vdW-DF-C09 gives ZrTa3Si4Te4 (space group I4mm) (remark: doubtful: it includes the strain energy of another functional's geometry) an energy of mixing ΔE_mix (reference states: TaSiTe and ZrSiTe, both in space group P4/nmm) of 7.879 meV per atom.
MACE-MPA-0 (machine-learned potential) predicts that ScAgO (space group P4/nmm) (on the lattice of LuAgO) has a lowest ω_opt(Γ) (< 0 if imaginary) of 53.27 cm^-1.
r²SCAN predicts that ordered Mo₀.₅W₀.₅O₃ (space group Cmm2, No. 35) (remark: doubtful: the cell and its end members may not have kept one structure) has an energy of mixing ΔE_mix (reference states: WO₃ and MoO₃, both in space group P4̄21m) of 4.247 meV per atom.
HSE06 gives Zr₃P₄ (space group I4̄3d, No. 220) a computed electronic band gap of 0.00 eV.
PET-OMAD-S (machine-learned potential) gives La₄Cd₃Ga (space group R3̄m, No. 166) a ΔE_f of -0.42 eV atom⁻¹.
HSE06 gives Mg₂Hg₅STe₆ (space group R3m, No. 160) a computed electronic band gap of 0.00 eV.
LDA gives ruthenium(III) oxide (space group C2/c, No. 15) a DOS within ~0.2 eV of E_F of 0.697 states/eV per atom.
SCAN gives CaYPd₄In₂ (space group P6̄m2, No. 187) (remark: doubtful: it includes the strain energy of another functional's geometry) a ΔE_f of -0.83 eV atom⁻¹.
r²SCAN gives Rb3KNa4S4 (space group I4mm) a V/N of 27.3 Å3/atom.
r²SCAN gives Ba₂ZnH₆ (space group P3̄m1, No. 164) (under biaxial strain of +2.4% in the (0001) plane, other dimensions fixed) (remark: without LO-TO splitting) a maximum zone-center phonon frequency (no LO-TO splitting) of 1180 cm^-1.
r²SCAN gives SrPt2GeAl (space group I-4m2) a V/N of 20.0 Å3/atom.
LAK gives K2Na2Cd4BiAs3 (space group I4mm) (remark: doubtful: it includes the strain energy of another functional's geometry) an energy of mixing ΔE_mix (reference states: KNaCd₂Bi₂ and KNaCd₂As₂, both in space group P4mm) of 22.14 meV per atom.